Calculated properties

| Formula | Symmetry | System | Method | Remark | Result |
|---|---|---|---|---|---|
| Ni2Al3 | P-3m1 | W on Ni's site | LAK + defect scattering theory | not checked against measurements | orientationally averaged specific residual resistivity (dilute limit) 63.2 μΩ cm per at.% |
| Rh2Si | Pnma | silicon-on-rhodium antisite defect (SiRh), Rh 4c site with nearest-neighbor Si at 2.47 Å | r²SCAN + defect scattering theory | not checked against measurements | orientationally averaged specific residual resistivity (dilute limit) 57.2 μΩ cm per at.%; a-axis residual resistivity per atomic percent in the dilute limit 65.2 μΩ cm per at.%; b-axis residual resistivity per atomic percent in the dilute limit 63.3 μΩ cm per at.%; Δρ0,c per at.% in the dilute limit 43.1 μΩ cm per at.% |
| Mo3Al | Pm-3n | molybdenum-on-aluminum antisite defect (MoAl) | r²SCAN + defect scattering theory | not checked against measurements | specific residual resistivity (dilute limit) 40.9 μΩ cm per at.% |
| Ru2Si | Pnma | silicon-on-ruthenium antisite defect (SiRu), Ru 4c site with nearest-neighbor Si at 2.44 Å | PBEsol + defect scattering theory | not checked against measurements | orientationally averaged specific residual resistivity (dilute limit) 57.1 μΩ cm per at.% |
| Al3Sc | Pm-3m | silver-on-scandium substitution (AgSc) | PBEsol + defect scattering theory | not checked against measurements | specific residual resistivity (dilute limit) 20.9 μΩ cm per at.% |
| Al3V | I4/mmm | off-center Cl on Al's site, the 4d Al site, D022 structure | r²SCAN + defect scattering theory | not checked against measurements; only the initial slope, as a whole at.% may add far less; it's magnetic in only some functionals | orientationally averaged specific residual resistivity (dilute limit) 280 μΩ cm per at.%; a-axis residual resistivity per atomic percent in the dilute limit 310 μΩ cm per at.%; Δρ0,c per at.% in the dilute limit 221 μΩ cm per at.% |
| ZrSi2 | Cmcm | off-center P on the Zr site | PBEsol + defect scattering theory | not checked against measurements | orientationally averaged specific residual resistivity (dilute limit) 29.6 μΩ cm per at.% |
| Al3Zr | Pm-3m | oxygen in an interstitial position (O(i)) | PBEsol + defect scattering theory | not checked against measurements | specific residual resistivity (dilute limit) 10.3 μΩ cm per at.% |